formula; space group; system; method; remark; net spin moment of the cell [μB]; largest spin moment on one atom [μB]
As2Se3; -; iodine-on-selenium substitution (site 1 of 3) in a sheet, 16.7% I; PBEsol; doubtful; 0.333; 0.085
Al2AsSb; P1; S substituting for As (site 3 of 3), 1 in 6; r2SCAN; doubtful; 0.334; 0.035